Simulation summary

* Fe2Al3 [I4/mmm, tetragonal]: DFT (r2SCAN) energy gain ΔE of the spin-spiral (SS) state vs. the lowest collinear state 0.0 meV per magnetic atom, angular deviation δθ from collinearity for the nearest twisted spin pair in the magnetic spiral 0.00 °, turn angle per unit length of the magnetic spiral 0 ° per nm
* Cu3Mo2O8(OH)2 [P-1, triclinic]: r2SCAN+U energy gain ΔE of the spin-spiral (SS) state vs. the lowest collinear state 0.0 meV per magnetic atom, angular deviation δθ from collinearity for the nearest twisted spin pair in the magnetic spiral 0.00 °, turn angle per unit length of the magnetic spiral 0 ° per nm
* Na4VO4 [P-1]: DFT (r2SCAN) energy gain ΔE of the spin-spiral (SS) state vs. the lowest collinear state 0.0 meV per magnetic atom, angular deviation δθ from collinearity for the nearest twisted spin pair in the magnetic spiral 0.00 °, turn angle per unit length of the magnetic spiral 0 ° per nm
* BaGdCuTe3 [Cmcm, orthorhombic]: DFT (r2SCAN) energy gain ΔE of the spin-spiral (SS) state vs. the lowest collinear state 0.0 meV per magnetic atom, angular deviation δθ from collinearity for the nearest twisted spin pair in the magnetic spiral 0.00 °, turn angle per unit length of the magnetic spiral 0 ° per nm
* Gd3InO6 [Ia-3]: DFT (r2SCAN) energy gain ΔE of the spin-spiral (SS) state vs. the lowest collinear state 0.0 meV per magnetic atom, turn angle per unit length of the magnetic spiral 0 ° per nm, angular deviation δθ from collinearity for the nearest twisted spin pair in the magnetic spiral 0.00 °
* Ti2V2O7 [P-1, triclinic]: r2SCAN+U energy gain ΔE of the spin-spiral (SS) state vs. the lowest collinear state 0.0 meV per magnetic atom, turn angle per unit length of the magnetic spiral 0 ° per nm, angular deviation δθ from collinearity for the nearest twisted spin pair in the magnetic spiral 0.00 °
* ZrFe4Al8 [I4/mmm]: DFT (r2SCAN) energy gain ΔE of the spin-spiral (SS) state vs. the lowest collinear state 0.0 meV per magnetic atom, fraction of the spin-twist energy cost canceled by competing exchange interactions 5 %, angular deviation δθ from collinearity for the nearest twisted spin pair in the magnetic spiral 0.00 °, turn angle per unit length of the magnetic spiral 0 ° per nm
* KAgNi2F6 [P4/mmm, tetragonal]: r2SCAN+U energy gain ΔE of the spin-spiral (SS) state vs. the lowest collinear state 0.0 meV per magnetic atom, fraction of the spin-twist energy cost canceled by competing exchange interactions 10 %, angular deviation δθ from collinearity for the nearest twisted spin pair in the magnetic spiral 0.00 °, turn angle per unit length of the magnetic spiral 0 ° per nm